First-principles data

[r2SCAN] tetragonal LiPuOSe [P4/nmm, No. 129]: calculated band gap with SOC = 0.13 eV
[r²SCAN+rVV10] trigonal SrLaTe2 [P-3m1, No. 164]: average atomic basin volume of strontium from Bader analysis = 20.4 Å3, average atomic basin volume of lanthanum from Bader analysis = 25.1 Å3, average atomic basin volume of tellurium from Bader analysis = 47.7 Å3